DFT results

Within r2SCAN, monoclinic SrMgYWO6 (Cm) is found to have an average nearest-neighbor distance at the 5-coordinate Sr site of 2.519 angstrom.
Within r2SCAN, SrTiO3 (P21/m) is found to have an average nearest-neighbor distance at the 5-coordinate Sr site of 2.492 angstrom.